compound	space group	method	result
MgZrNi2Bi2	I-42d	r2SCAN shifted to the HSE06 gap with spin–orbit coupling	index of refraction at 589 nm for light polarized perpendicular to the c-axis 4.53; refractive index at 589 nm for light polarized along c 4.29
titanium(III) oxyfluoride	P4_12_12, no. 92	r2SCAN+U shifted to the HSE06 gap	index of refraction at 589 nm for light polarized perpendicular to the c-axis 1.97; refractive index at 589 nm for light polarized along c 1.93
C4H16B10	C2/c, no. 15	r2SCAN+rVV10 shifted to the HSE06 gap	real part of the refractive index for E ∥ b at 589 nm 1.75; refractive index at 589 nm for light polarized along c 1.76; refractive index at 589 nm normal to the bc plane 1.78
HgAg5Cl12	P-1, no. 2	r2SCAN+rVV10 shifted to the HSE06 gap	refractive index n at 31° from [010] (λ = 589 nm) 1.52; index of refraction at 38° to the a-axis for a wavelength of 589 nm 2.29; refractive index n for 589 nm light polarised at 43° to the c axis 2.43